Crystal  System  Functional  Minimum H–Rh separation [Å]  QTAIM (Bader) atomic charge of the H solute [e]  GB expansion along the plane normal, referenced to the clean GB [Å]
H at the Σ11 STGB (boundary plane (113), tilt axis [1-10]) in fcc Rh  interstitial solute, N/A = 1.19 nm⁻²  r²SCAN  1.88  -0.09  0.02